Computed values

Li7In (P-1) was studied in HISS (remark: without LO-TO splitting), where its ω_max(Γ) equals 351 cm⁻¹.
WNb2S6 (P-6m2) (at 1.5 gigapascals) was studied in r2SCAN+D3(BJ), where its calculated band gap E_g equals 0.00 eV.
Within N12, Fe2CoB2 (Immm) is found to have a total magnetic moment per atom of 0.72 μ_B/atom.
Within r2SCAN, Na2AlBO4 (I-4) is found to have an E_form of -2.63 eV/atom.
CsNa2AsSe4 (I-42m) was studied in LDA, where its E_form equals -0.71 eV/atom.
Within HSE06, Ba2SnTiO6 (Fm-3m) (-4.5% strain applied along the [110] axis) is found to have a calculated band gap E_g of 4.63 eV.
Within HSE06, Ba4Co (Pm-3m) is found to have a K_0 of 13 GPa.
Within WC, Sc5Ag4In (P4/mmm) is found to have a density of states within about 0.2 eV of the Fermi energy of 0.865 states/eV per atom.
Within DD-RSH-CAM, LiNbO3-type MgTiO3 (R3c) (+2.25% uniaxial strain along [1-100], other dimensions held) is found to have a calculated E_g^dir of 6.811 eV. Measurements on unstrained MgTiO3 (geikielite, R-3) find a band gap of 3.7 eV.
NbPdSi (Pnma) (+1% strain applied along the [100] axis) was studied in HISS, where its calculated band gap E_g equals 0.00 eV.
Sr3Al2O6 (I4/mmm) (+2.4% biaxial strain in the (100) plane) was studied in SevenNet-0 (machine-learned potential), where its E_strained − E_unstrained equals 7.602 meV/atom and its mean in-plane normal stress in the tension-positive convention equals 3.677 GPa.
ScNb2O6 (P21) (+2% strain applied along the [100] axis) was studied in r2SCAN, where its volume equals 12.0 Å^3/atom.
Ba2Au2Zn (C2/m) (+1.6% biaxial strain in the (001) plane, other dimensions held) was studied in r2SCAN, where its density of states within about 0.2 eV of the Fermi energy equals 0.671 states/eV per atom and its mean in-plane normal stress in the tension-positive convention equals 1.173 GPa.
Within r2SCAN, ordered Cd0.125Hg0.375Zn0.5Se (P3m1) (with the lattice vectors of CdHg3Zn4S8) is found to have a calculated band gap E_g of 0.42 eV.
HgTl4P4Te (R3m) was studied in MACE-MPA-0 (machine-learned potential), where its K_0 equals 49 GPa.
Within r2SCAN, Mg3Pd4Cd2 (P-3m1) is found to have a volume of 16.7 Å^3/atom.